Experiment gives unstrained Hf3N4 (cubic (c-Hf3N4), I-43d) a density of 13.06 g/cm³. r2SCAN gives cubic trihafnium tetranitride (space group I4̄3d) (-3% uniaxial deformation along [110]) a density of 13.17 g/cm³, a mean distance to the nearest neighbour of 2.169 Å, a shortest distance from Hf to its first shell of neighbours of 2.169 Å, a longest distance from Hf to its first shell of neighbours of 2.520 Å and a mean transverse strain of 0.933 %.
r2SCAN gives Ba4Se3Te (space group Pmmm) a density of 4.917 g/cm³, a mean distance to the nearest neighbour of 3.338 Å, a lattice constant a of 4.767 Å, a lattice constant b of 6.771 Å, a lattice constant c of 9.561 Å and a mean distance from the Ba site to its 6 nearest neighbours of 3.379 Å.
r2SCAN predicts that NbTaW (space group Imma) has a density of 13.96 g/cm³, a mean distance to the nearest neighbour of 2.812 Å, a lattice constant a of 5.284 Å, a lattice constant b of 5.451 Å, a lattice constant c of 7.559 Å and a mean distance from the W site to its 6 nearest neighbours of 2.666 Å.
r2SCAN gives Mg2ScNi3 (space group P4/mmm) a density of 5.185 g/cm³, a mean distance to the nearest neighbour of 2.651 Å, a lattice constant a of 3.125 Å, a lattice constant c of 8.846 Å and a mean distance from the Ni site to its 14 nearest neighbours of 2.832 Å.
PBEsol gives Pb₅C₃Ge₂ (space group I4̄m2) a density of 8.685 g/cm³, a mean distance to the nearest neighbour of 2.437 Å, a lattice constant a of 3.959 Å, a lattice constant c of 29.70 Å and a mean distance from the Pb site to its first shell of neighbours of 2.425 Å.
r2SCAN gives Y₂AlGaN₄ (space group C2/m) a density of 5.871 g/cm³, a mean distance to the nearest neighbour of 2.213 Å, a lattice constant a of 10.43 Å, a lattice constant b of 3.243 Å, a lattice constant c of 5.618 Å and a β of the conventional cell of 100.4 °.
r2SCAN predicts that RuMo₃CN (space group Imm2) has a density of 9.511 g/cm³, a mean distance to the nearest neighbour of 2.085 Å, a lattice constant a of 4.193 Å, a lattice constant b of 4.206 Å, a lattice constant c of 8.216 Å and a mean distance from the Ru site to its 3 nearest neighbours of 2.100 Å.
r2SCAN gives Sc₃AgAl₂ (space group P4/mmm) a density of 4.200 g/cm³, a mean distance to the nearest neighbour of 2.941 Å, a lattice constant a of 3.265 Å, a lattice constant c of 11.01 Å and a mean distance from the Ag site to its 8 nearest neighbours of 2.954 Å.
r2SCAN predicts that Zn₄TaNbN₆ (space group C2) has a density of 6.922 g/cm³, a mean distance to the nearest neighbour of 1.956 Å, a lattice constant a of 10.19 Å, a lattice constant b of 5.826 Å, a lattice constant c of 5.915 Å and a β of the conventional cell of 122.2 °.
r2SCAN gives VMo₂SiC₄ (space group P3m1) a density of 5.588 g/cm³, a mean distance to the nearest neighbour of 1.958 Å, a lattice constant a of 3.311 Å, a lattice constant c of 9.984 Å and a mean distance from the V site to its 4 nearest neighbours of 1.974 Å.
r2SCAN predicts that NiCuAl (space group Amm2) has a density of 5.970 g/cm³, a mean distance to the nearest neighbour of 2.400 Å, a lattice constant a of 4.039 Å, a lattice constant b of 4.997 Å, a lattice constant c of 8.228 Å and a mean distance from the Al site to its first shell of neighbours of 2.484 Å.
HSE06 gives VBiO₅ (space group C2/c) a density of 5.128 g/cm³, a mean distance to the nearest neighbour of 1.788 Å, a lattice constant a of 7.342 Å, a lattice constant b of 8.841 Å, a lattice constant c of 7.482 Å and a β of the conventional cell of 115.0 °.